compound  system  functional  remark  shortest bond length O-Ta [Å]  longest bond length O-Ta [Å]
amorphous Ta₂O₅ surface with OH at an areal density of 4.7 nm⁻²  surface O atom (bonded to 2 Ta; 3.0 Å below the surface's top heavy atom; one of 10 alike)  r²SCAN+rVV10  one small patch, and a learned potential made the glass; the surface is metastable, as it has a lower form  1.91  1.98